Calculated properties

crystal; space group; system; theory; remark; result
orthorhombic lead tin telluride (Pb5Sn2Te7); No. 71; -; r²SCAN; doubtful; directional harmonic mean hole mass ⟨1/m_h*⟩⁻¹ 0.089 mₑ
K2Sn4SeS7; P1; -; EV93; doubtful; directional harmonic mean hole mass ⟨1/m_h*⟩⁻¹ 3.006 mₑ
monoclinic barium strontium niobium oxide (BaSrNb4O12); No. 10; (100) in-plane biaxial strain of +2.4%, no out-of-plane cell relaxation; BEEF-vdW; doubtful; directional harmonic mean hole mass ⟨1/m_h*⟩⁻¹ 1.943 mₑ
monoclinic K2BiSbO4; No. 5; -; PBEsol; -; directional harmonic mean hole mass ⟨1/m_h*⟩⁻¹ 1.467 mₑ
orthorhombic CAuClSe; No. 63; biaxially strained by -0.5% in the (010) plane; r²SCAN+rVV10; -; directional harmonic mean hole mass ⟨1/m_h*⟩⁻¹ 1.189 mₑ
triclinic C16H11N3; No. 2; at 1 GPa; LDA; -; directional harmonic mean hole mass ⟨1/m_h*⟩⁻¹ 2.020 mₑ
monoclinic C4H9PO4S; No. 7; -; rVV10; doubtful: the cell isn't fully relaxed; directional harmonic mean hole mass ⟨1/m_h*⟩⁻¹ 1.782 mₑ
monoclinic thallium zinc iodide (TlZn2I5); No. 5; -; PBEsol; doubtful; directional harmonic mean hole mass ⟨1/m_h*⟩⁻¹ 0.862 mₑ
trigonal PbSbAsO6; No. 149; constrained to the BaSbAsO6 lattice; PBEsol; -; "directional harmonic mean hole mass ⟨1/m_h*⟩⁻¹ 0.695 mₑ; polycrystalline shear modulus in the Voigt-Reuss-Hill approximation 39.27 GPa; Young's modulus (Voigt–Reuss–Hill average) 101.7 GPa; elastic stiffness c11 206.1 GPa; elastic stiffness c12 92.15 GPa"
trigonal Al2Ga2Sb3As; No. 156; -; TASK; -; "directional harmonic mean hole mass ⟨1/m_h*⟩⁻¹ 0.180 mₑ; median ħω of optical transitions 4.608 eV"
orthorhombic HMnOI; No. 26; biaxially strained by -2% in the (010) plane; r²SCAN; -; "directional harmonic mean hole mass ⟨1/m_h*⟩⁻¹ 0.517 mₑ; max. atomic spin moment m_s 4.517 Bohr magnetons; E(ε) − E(0) 3.544 meV/atom; average in-plane stress (tensile positive) -1.550 GPa"
orthorhombic barium zinc oxide (BaZn2O3); No. 65; -; PBEsol; doubtful; directional harmonic mean hole mass ⟨1/m_h*⟩⁻¹ 0.860 mₑ
monoclinic aluminum tin oxide (Al2Sn2O7); No. 15; -; PBEsol; doubtful; directional harmonic mean hole mass ⟨1/m_h*⟩⁻¹ 1.631 mₑ
rhombohedral NbSeSH; No. 160; -; AM05; -; directional harmonic mean hole mass ⟨1/m_h*⟩⁻¹ 0.902 mₑ
RbKNaP; P63mc; -; LDA; -; directional harmonic mean hole mass ⟨1/m_h*⟩⁻¹ 1.001 mₑ
tetragonal AsH4Br; No. 129; -; HSE06+D3; doubtful: two programs disagree under rev-vdW-DF2; directional harmonic mean hole mass ⟨1/m_h*⟩⁻¹ 1.343 mₑ